Computed values

[r2SCAN+rVV10] orthorhombic ClNV (Pmmn): calculated density = 3.60 g cm⁻³, E_hull (compound itself excluded from the hull) = 110 meV atom⁻¹, atomisation energy per atom = 4.96 eV atom⁻¹, N(EF) = 0.27 per eV per atom
[r2SCAN+rVV10] rutile GeO2 (P42/mnm): bulk elastic modulus = 259 GPa; vs measured: bulk modulus 265 GPa (rutile, single crystal, isothermal, K' assumed 4, diamond anvil cell XRD)
[r²SCAN] ScPtCu (Pnma): calculated density = 10.18 g cm⁻³, E_hull (compound itself excluded from the hull) = 51 meV atom⁻¹, atomisation energy per atom = 5.36 eV atom⁻¹, N(EF) = 0.46 per eV per atom
[RPBE] orthorhombic CuHfPt (Cmcm), compare: elements: RPBE equilibrium volume = 17.18 A^3/atom, RPBE enthalpy of formation ΔHf at 0 K = -0.765 eV atom⁻¹
[r2SCAN+U] cubic F6InRbTi (F-43m): net magnetization = 0.00 μB per atom
[r²SCAN] trigonal Al2Ba2Be4O9 (P3): modulus of rigidity (G) = 89 GPa, modulus of elasticity = 222 GPa
[PBE] monoclinic O3Y2: heat of formation = -3.53 eV atom⁻¹; vs measured: O3Y2 (C-type, Ia-3): formation enthalpy -1905 kJ/mol, or -3.949 eV/atom
[r²SCAN] LaAuCd2 (Cmcm): heat of formation = -0.58 eV atom⁻¹
[r2SCAN+U] monoclinic CoLa2O6V (P21/c): average volume per atom = 12.1 A^3/atom
[r²SCAN] rhombohedral RbGeI3 (R3m): heat of formation = -0.87 eV atom⁻¹
[DD-RSH-CAM] rhombohedral H6K4Mg (R-3c): computed DD-RSH-CAM minimum direct gap minus fundamental gap = 0.25 eV
[PBE] tetragonal Fe2Ga2La (I4/mmm): calculated density = 7.13 g cm⁻³, E_hull (compound itself excluded from the hull) = 179 meV atom⁻¹, atomisation energy per atom = 4.10 eV atom⁻¹, N(EF) = 0.64 per eV per atom
[r²SCAN] orthorhombic CaMgSi (Pnma): calculated density = 2.24 g cm⁻³, E_hull (compound itself excluded from the hull) = -89 meV atom⁻¹, atomisation energy per atom = 3.32 eV atom⁻¹
[HSE06] stannite Cu2GeS4Zn: average volume per atom = 18.9 A^3/atom
[r2SCAN+rVV10] cubic Cl6In2Pt (Fm-3m): heat of formation = -0.91 eV atom⁻¹
[r²SCAN] monoclinic LiMnO2Rb (C2/m): average volume per atom = 14.0 A^3/atom